Simulation summary

r2SCAN meta-GGA run on non-crystalline InGaZnO4 formed by cooling at 270 kelvin per picosecond, In atom (bonded to 6 O; 3.85 Å from the defect) at an O vacancy holding one H (charge +1; as H on metal; the missing O was bonded to 1 In and 3 Zn; nearest metals Zn at 1.9 Å, Zn at 2.3 Å, In at 2.6 Å, Zn at 2.9 Å and Ga at 3.2 Å) (remark: not checked against measurements; a learned potential made the glass; includes a lasting rearrangement of the glass; without the cell's charged background, about 0.2 eV higher per unit of positive charge; with the core hole its sign may differ) finished: initial-state In 1s core-level binding energy shift relative to the In average in the defect-free film = 0.23 eV, In 1s binding energy shift in the initial-state approximation, relative to the same atom without the defect = 0.31 eV
r2SCAN meta-GGA run on amorphous In-Ga-Zn oxide (In:Ga:Zn = 3:1:2), In atom (bonded to 5 O; 3.13 Å from the defect) at an O vacancy (charge +2; the missing O was bonded to 1 In, 1 Ga and 2 Zn; nearest metals Zn at 2.6 Å, Zn at 2.9 Å, Ga at 3.1 Å, In at 3.1 Å and In at 3.4 Å) (remark: not checked against measurements; a learned potential made the glass; includes a lasting rearrangement of the glass; without the cell's charged background, about 0.2 eV higher per unit of positive charge; with the core hole its sign may differ) finished: initial-state In 1s core-level binding energy shift relative to the In average in the defect-free film = 0.42 eV, In 1s binding energy shift in the initial-state approximation, relative to the same atom without the defect = 0.03 eV